[r²SCAN ΔSCF on r²SCAN+rVV10 geometries] bare Rh(111), surface Rh atom (bonded to 9 Rh, and to O of the adsorbate; 0.1 Å above the adsorbate-free surface's top heavy atom) beside intact adsorbed SiMe3(OH), coverage 1.01 per nm² (remark: its lab check passed, but had no case like this): Rh 3d5/2 binding energy (referenced to the Fermi level, calibrated to one measured line) = 307.02 eV, Rh 3d5/2 chemical shift referenced to the substrate's own Rh 3d5/2 line = -0.20 eV, ΔBE_initial(Rh 3d5/2) vs. substrate peak = -0.26 eV, relaxation contribution to the Rh 3d5/2 chemical shift with respect to the substrate peak = 0.06 eV